crystal & space group & system & theory & surface energy [J/m2] \\
\hline
TaWMo (11$\bar{2}$0) & P3m1, no. 156 & d$_{slab}$ = 9.1 Å & PET-OMat-S (machine-learned potential) & 2.8 \\